Computed values

With HSE06, we obtain for a vacant N site near the interface of SiO2 on Si3N4 (6.2 Å into the amorphous Si3N4 from interface 2, at a site bonded to 3 Si) (remark: one site in one model; this method missed its lab check) a charge transition level above the a-Si3N4 VBM for 0 → -1, at the fixed geometry of the initial charge state of 3.74 eV, a reorganisation energy released in charge state -1 after vertical charge transition from 0 of 1.01 eV, a charge transition level above the a-Si3N4 VBM for -1 → 0, at the fixed geometry of the initial charge state of 1.71 eV, a reorganisation energy released in charge state 0 after vertical charge transition from -1 of 1.03 eV and a ΔQ between the relaxed geometries of charge states 0 and -1 of 2.0 amu^½ Å.